Task: estimate the r2SCAN result for a Zn atom (bonded to 4 O; 2.87 Å from the defect) at an O vacancy holding two H (charge +2; as one H on metal and a hydroxyl; the missing O was bonded to 1 In and 3 Zn; nearest metals Zn at 1.9 Å, In at 1.9 Å, Zn at 2.0 Å, Zn at 3.1 Å and Zn at 3.2 Å) in InGaZnO4 (amorphous, low density, 4.75 g/cm³) (remark: not checked against measurements; a learned potential made the glass; without the cell's charged background, about 0.2 eV higher per unit of positive charge; with the core hole its sign may differ).
Answer: initial-state Zn 1s binding energy relative to the average for zinc in the defect-free film 0.20 eV and initial-state Zn 1s core-level binding energy shift relative to the same atom in the defect-free structure 0.22 eV